| Formula | Symmetry | Theory | Remark | Energy of mixing from Cd6SnO8 and Zn6SnO8 in the Fm-3m structure [meV/atom] |
|---|---|---|---|---|
| orthorhombic SnCd5ZnO8 | Immm, orthorhombic | HSEsol | doubtful: it includes the strain energy of another functional's geometry | 22.86 |
| orthorhombic SnCdZn5O8 | Immm, orthorhombic | r2SCAN | doubtful: the cell and its end members may not have kept one structure | 28.12 |
| Zn4Cd2SnO8 | I4/mmm | PBEsol | doubtful: the cell and its end members may not have kept one structure | 72.85 |